AgVZr (P4/nmm) by PET-OMat-S (machine-learned potential) => Hill shear modulus 26.11 GPa, Young's modulus (Voigt–Reuss–Hill average) 72.04 GPa, C11 145.7 GPa, C12 67.14 GPa, C13 87.75 GPa, C33 121.9 GPa
AlScSi (I4$_1$md) by SevenNet-l3i5 (machine-learned potential) => Hill shear modulus 31.62 GPa, Young's modulus (Voigt–Reuss–Hill average) 85.34 GPa, C11 126.2 GPa, C12 74.40 GPa, C13 77.06 GPa, C33 143.4 GPa
Zn$_2$MgC$_3$N$_6$ (C2/m) by PET-OMat-S (machine-learned potential) => Hill shear modulus 30.09 GPa, Young's modulus (Voigt–Reuss–Hill average) 81.77 GPa, highest Gamma-point phonon wavenumber of the calculated cell 2079 cm-1, E$_{mix}$ (ref. MgCN$_2$ and ZnCN$_2$, both R$\bar{3}$m) 0.060 meV atom⁻¹, Voigt-Reuss-Hill Poisson ratio ν$_{VRH}$ 0.359, longitudinal sound velocity v$_l$ (polycrystalline) 6.304 km/s
ordered Ga$_{0.5}$Al$_{1.5}$PBi (R3m) by N12 => Hill shear modulus 29.07 GPa, Young's modulus (Voigt–Reuss–Hill average) 74.42 GPa, C11 96.34 GPa, C12 39.26 GPa, C13 30.45 GPa, C33 115.1 GPa
BiTeS (C2/m) by PET-OMAD-S (machine-learned potential) => Hill shear modulus 7.23 GPa, Young's modulus (Voigt–Reuss–Hill average) 20.01 GPa, Voigt-Reuss-Hill Poisson ratio ν$_{VRH}$ 0.384, longitudinal sound velocity v$_l$ (polycrystalline) 2.376 km/s, v$_t$ (polycrystal) 1.030 km/s, θ$_D$ from elastic constants 111.5 K
K4BeBi2 (R-3m) by PET-OMat-S (machine-learned potential) => Hill shear modulus 3.63 GPa, Young's modulus (Voigt–Reuss–Hill average) 9.88 GPa, C11 20.91 GPa, C12 7.64 GPa, C13 4.90 GPa, C33 28.77 GPa
ordered SbTeSe$_{0.75}$S$_{0.25}$ (P1) by PET-OMAD-S+D3(BJ) (machine-learned potential) => Hill shear modulus 16.87 GPa, Young's modulus (Voigt–Reuss–Hill average) 44.80 GPa, highest Gamma-point phonon wavenumber of the calculated cell 276.1 cm-1, Voigt-Reuss-Hill Poisson ratio ν$_{VRH}$ 0.328, longitudinal sound velocity v$_l$ (polycrystalline) 3.136 km/s, v$_t$ (polycrystal) 1.587 km/s
CdZn3Se2STe (Cm) by PET-OMAD-S (machine-learned potential) => Hill shear modulus 22.93 GPa, Young's modulus (Voigt–Reuss–Hill average) 60.48 GPa, highest Gamma-point phonon wavenumber of the calculated cell 281.6 cm-1, E$_{mix}$ (ref. CdZn$_3$S$_3$Te and CdZn$_3$Se$_3$Te, both Cm) 2.068 meV atom⁻¹, Voigt-Reuss-Hill Poisson ratio ν$_{VRH}$ 0.319, longitudinal sound velocity v$_l$ (polycrystalline) 4.013 km/s